Calculated properties

According to r2SCAN, Ni6Sc3Zn2 (Im-3m, No. 229) has a N_3d(EF) of Sc in states/(eV·Sc atom) of 0.58, a N_3d(EF) of Ni in states/(eV·Ni atom) of 0.33 and a N_3d(EF) of Zn in states/(eV·Zn atom) of 0.010.